Simulation summary

Sb4S3 (R-3m) by r2SCAN+rVV10 → shear modulus 20 GPa, Young's modulus 51 GPa
NaSn(HPO4)F (P2_1/c) by r2SCAN+rVV10 → bulk modulus 37 GPa
Ba3Zn2Ga (C2/c), (010) surface by PBEsol → work function 1.98 eV
FeCo2Al8 (Immm) by r2SCAN → shear modulus 81 GPa, Young's modulus 202 GPa
Zr8C7 (Fm-3m) by r2SCAN → volume 13.9 Å³/atom
Pt4Cu3 (R-3m) by r2SCAN+rVV10 → net moment 0.00 μB/atom
CdBeSi2N4 (I-4) by r2SCAN → net moment 0.00 μB/atom
VWSe2S2 (P-6m2) by r2SCAN (remark: the magnetic order is undecided) → largest atomic moment 1.00 μB, magnetisation 0.10 T, lead of parallel spins over the best other order 0.0 meV per magnetic atom
Cu16Zn8Sn7GeS32 (Cm) by r2SCANh → energy of formation -0.61 eV/atom
NiAs-type magnesium telluride (P6_3/mmc), copper substituting for magnesium by the study of a defect (r2SCAN+rVV10, against HSE06's band edges, with one trapped carrier's self-interaction removed) → defect's formation energy in mid-gap, under the growth that favours it 0.74 eV
Y5Ga2Sb (I4/mcm) by r2SCAN → energy of the cheapest swap of two unlike atoms 0.42 eV
Cu2CdSnSe3S (Cm) by HSE06 with spin-orbit coupling → excess of the least direct gap over the band gap by HSE06 with spin-orbit coupling 0.00 eV, narrowing of HSE06's band gap by spin-orbit coupling 0.05 eV